r2SCAN run on Mn2CuGe (P4/mmm), neutral Ge monovacancy (VGe), 32-atom supercell finished: N(E) within ~0.4 eV of EF = 0.681 states/eV per atom, spin polarisation of the electronic states near the Fermi level = -38.90 %, maximum site-projected spin moment = 3.784 μ_B